* rutile SnO2 (space group P42/mnm), Ga on Sn's site next to Ga on Sn's site: PBE0 (remark: the host may rearrange around Ga_Sn–Ga_Sn(+1)) (+/0) donor level above the valence band 0.69 eV
* Al4SiO8(0 1 0) (space group C2/m), outermost layer Al4SiO8, subsurface Al4SiO8: r2SCAN vertical relaxation of surface aluminum (negative towards the centre of the slab) -0.18 angstrom, vertical relaxation of surface silicon (negative towards the centre of the slab) -0.45 angstrom
* CaMgSi (space group Pnma), interstitial Mg: HSE06 (remark: further charges may be stable) (2+/+) double donor level above the valence band 0.24 eV, (2+/+) double donor level below the conduction band 0.05 eV, (+/0) donor level above the valence band 0.28 eV, (+/0) donor level below the conduction band 0.01 eV
* β-CuB4O7(0 1 0), outermost layer O, subsurface 2 B (out of B2O4), Cu, 4 O (out of B2O4) and 2 O: r2SCAN vertical relaxation of surface oxygen (negative towards the centre of the slab) -0.07 angstrom
* Ca3Ge2As4(1 0 -1) (space group P21/c), outermost layer Ge, subsurface Ge and CaAs2, from the bulk band edges: HSE06 electron affinity χ 3.16 eV
* Al2SnS4(0 1 0) (space group Cccm), outermost layer half a plane of Sn, subsurface S, from the bulk band edges: r2SCAN electron affinity χ 3.28 eV
* Ga1.75Y0.25O3 (space group C2/m), random alloy: r2SCAN formation enthalpy -2.25 eV per atom
* BaSb2F12 (space group P-1), oxygen at the fluorine position, 2i position, fractional coordinates 0.13, 0.46, 0.85: HSE06 (remark: further charges may be stable) (3+/2+) triple donor level above the valence band 1.05 eV, (3+/2+) triple donor level below the conduction band 6.33 eV, (2+/+) double donor level above the valence band 1.13 eV, (2+/+) double donor level below the conduction band 6.25 eV, (+/0) donor level above the valence band 1.63 eV, (+/0) donor level below the conduction band 5.76 eV
* Rb4B9S9 (space group P-1), (001) surface, ending in Rb over S: r2SCAN half the trace of the surface stress tensor (tensile positive) -0.1 N/m
* Y5Sb3 (space group P63/mcm), (10-11) surface, ending in half a plane of Y over Sb: r2SCAN+rVV10 half the trace of the surface stress tensor (tensile positive) 1.1 N/m
* AgGaGeS4 (space group I-4), antimony at the germanium position: r2SCAN with HSE06 band edges number of unpaired electrons (q = +1) 0.00, number of unpaired electrons (q = 0) 1, number of unpaired electrons (q = -1) 0.00
* RhAsS4 (space group C2/m): r2SCAN+rVV10 calculated band gap of the monolayer 1.26 eV, calculated minimum direct band gap of the monolayer 1.42 eV
* Mg2CoCr3S8(01-12) (space group R-3m), outermost layer half a plane of Cr, subsurface 2 S: r2SCAN surface formation energy 1.35 J m-2
* CsSCN (space group Pnma), F on S's site: r2SCAN+rVV10 with HSE06 band edges ZPL position for electron capture by a center of charge 0 3.38 eV, relaxation energy for electron capture in charge state 0 2.23 eV, average phonon energy for electron capture in charge state 0 50 meV, classical electron capture barrier ΔEb (initial charge 0) 0.15 eV, PL band maximum ħω_max for radiative capture of a CBM electron in charge state 0 1.15 eV, PL FWHM (300 K, electron capture, initial charge 0) 0.91 eV
* Cr0.75Mn0.25As (space group P63/mmc), random alloy: r2SCAN formation enthalpy -0.41 eV per atom
* BaSm2PtO5 (space group P4/mbm), N on O's site, site 8k at 0.36 0.86 0.26: DD-RSH-CAM (remark: 4f levels left out) (+/0) donor level above the valence band 1.53 eV, (+/0) donor level below the conduction band 3.33 eV, (0/−) acceptor level above the valence band 2.13 eV, (0/−) acceptor level below the conduction band 2.72 eV
* InGaN2(0 1 0) (space group Pmc21), outermost layer InN, subsurface Ga, from the bulk band edges: r2SCAN electron affinity χ 4.44 eV
* 6H-ZnS (space group P63mc), copper at the zinc position, Wyckoff position 2b at (1/3, 2/3, 0.83): r2SCAN with HSE06 band edges (remark: further charges may be stable) number of unpaired electrons (q = 0) 1, number of unpaired electrons (q = -1) 0.00
* NaLaGa4S8 (space group Fddd), sulfur vacancy, 32h site at (0.0, 0.0, 0.58): r2SCAN with HSE06 band edges (remark: further charges may be stable) number of unpaired electrons (q = +2) 0.00, number of unpaired electrons (q = 0) 0.00, number of unpaired electrons (q = -1) 1, number of unpaired electrons (q = -2) 0.00
* Sr4Se3S (space group R-3m), nitrogen at the selenium position, crystallographic site 6c, frac. coords. [0, 0, 0.25]: r2SCAN+rVV10 with HSE06 band edges ZPL position for electron capture by a center of charge 0 1.69 eV, relaxation energy for electron capture in charge state 0 0.71 eV, average phonon energy for electron capture in charge state 0 18 meV, Huang–Rhys factor S (lower bound, electron capture, q = 0) 38.8, classical electron capture barrier ΔEb (initial charge 0) 0.33 eV, PL band maximum ħω_max for radiative capture of a CBM electron in charge state 0 0.97 eV
* Bi2CuO4 (space group P4/ncc): r2SCAN energy above hull (E_hull) 0.0 meV atom⁻¹, atomisation energy per atom 3.99 eV per atom, mass density 8.58 g/cm^3, formation energy with SOC -1.043 eV per atom; vs expt.: density 8.64 g/cm³ (kusachiite, X-ray density)
* Mg3Al14O24 (space group Cm), beryllium at the aluminum position, Wyck. 2a, frac. coords. 0.67 0 0.67: r2SCAN with HSE06 band edges (remark: further charges may be stable) (0/−) acceptor level above the valence band 1.94 eV, (0/−) acceptor level below the conduction band 4.49 eV
* Y5Zr3Ni16As12 (space group P-62m), (11-20) surface, ending in Y2Ni3 over ZrAs2 and, on the other side, ending in 2 Ni over 2 Y: r2SCAN averaged surface energy E_surf 1.45 J m-2, average of the principal surface stresses (mean of both faces, tension positive) -0.6 N/m
* wolframite-type GaTaO4 (space group P2/c), tantalum antisite on the gallium site: DD-RSH-CAM PL FWHM (300 K, hole capture, initial charge +1) 0.71 eV
* anatase TiO2 (space group I41/amd), pair made of yttrium at the titanium position and a hydrogen interstitial defect: r2SCAN binding energy (energy released on pairing) for Y_Ti× + H_i• ⇌ (Y_Ti–H_i)• 0.31 eV, binding energy (energy released on pairing) for Y_Ti′ + H_i• ⇌ (Y_Ti–H_i)× 0.39 eV
* Zn0.933Pb0.067S (space group F-43m), random alloy: r2SCAN (remark: The cell didn't keep the structure that is given, since its atoms moved up to 1.1 Å from their sites, so its values are those of a distorted form) formation enthalpy -0.92 eV per atom
* HfZrAu4 (space group P4/mmm), (100) surface, ending in half a plane of HfAu2 over ZrAu2: r2SCAN vertical relaxation of surface hafnium (negative towards the centre of the slab) -0.51 angstrom, vertical relaxation of surface gold (negative towards the centre of the slab) -0.24 angstrom
* Cu2Ga2TeS3 (space group C2), hydrogen interstitial defect: HSE06 (+/−) transition level above the valence band 0.97 eV, (+/−) transition level below the conduction band 0.80 eV
* CdZnSe2 (space group R3m), hydrogen interstitial defect: DD-RSH-CAM (+/−) transition level above the valence band 1.79 eV, (+/−) transition level below the conduction band 0.47 eV
* Cu4HfTe4(1 0 1) (space group I-42m), outermost layer half a plane of Cu, subsurface Te, from the bulk band edges: HSE06 ionization potential 5.08 eV
* Sr2AlGeP (space group P21/m), phosphorus vacancy: DD-RSH-CAM (remark: further charges may be stable) (+/0) donor level above the valence band 0.65 eV, (+/0) donor level below the conduction band 0.02 eV
* zincblende GaAs, pair made of boron at the gallium position and the gallium vacancy: r2SCAN (remark: B_Ga–v_Ga can rearrange into a lower defect) (−/2−) double acceptor level above the valence band 0.34 eV, (2−/3−) triple acceptor level above the valence band 0.60 eV